According to r²SCAN+rVV10, a free-standing rock-salt (Fm-3m) MgO(100) slab with 8 cation layers (2×2 supercell, 4 HF adsorbed on each surface per 35 Å² cell) (remark: not checked against measurements; it may have no barrier to the lower form; sensitive to the arrangement of H; only metastable; the k-mesh can miss a band edge) has an ionization energy (IE) on the side with the higher vacuum energy of 8.72 eV, an ionization energy of the surface with the lower vacuum level of 6.35 eV, an electron affinity (E_vac − EC), higher-E_vac face of 3.62 eV, an E_vac − E_CBM on the side where the vacuum level is lower of 1.25 eV and a computed electronic band gap (counting any surface states) of 5.10 eV.
According to DFT (r2SCAN), an O atom (bonded to 1 In, 1 Ga and 2 Zn; 3.46 Å from the defect) at an O vacancy holding one H (charge -1; as H on metal; the missing O was bonded to 1 In, 1 Ga and 1 Zn; nearest metals Zn at 1.5 Å, Ga at 1.9 Å, In at 2.2 Å, Zn at 2.7 Å and In at 3.1 Å) in underdense amorphous InGaZnO4 of density 5.24 g/cm³ (remark: such values missed their lab check; a learned potential made the glass; metals trap two of the electrons, and in HSE06 such forms are almost never as stable as charge +1) has a ¹⁷O quadrupole coupling C_Q (eQV_zz/h) of 2.91 MHz and an electric field gradient asymmetry parameter of 0.25.
At the hybrid DFT (HSE06) level, a two-Si-backed N dangling-bond trap near the Si3N4-on-Si(001) interface (depth in a-Si3N4 = 4.4 Å, relative to interface 1) (remark: one site in one model; one charge is only metastable; this method missed its lab check) shows a +1/0 CTL with respect to the VBM of Si of -1.19 eV.
According to a collision-limit estimate on ωB97M(2)//PBE0-D3(BJ) with Lindemann falloff, the gas-phase reaction AlH2(CH3O) → AlH2 + CH3O (remark: not checked against measurements) has a log k upper limit (base 10, k in s⁻¹) at 300 °C and 100 Pa N2 of -26.3.